Computed values

| Formula | Symmetry | System | Theory | Remark | Maximum zone-center phonon frequency (no LO-TO splitting) [1/cm] |
|---|---|---|---|---|---|
| Ni8Sn | I4/mmm, No. 139 | under biaxial strain of +3% in the (001) plane | SevenNet-l3i5 (machine-learned potential) | without LO-TO splitting | 242 |
| SbAl3As4 | P3m1, No. 156 | - | DFT-PBEsol | without LO-TO splitting | 356 |